DFT results

According to PBEsol, MgCu2-type Mo₂Hf (remark: without LO-TO splitting) has a highest Γ-point phonon frequency of 348 cm^-1.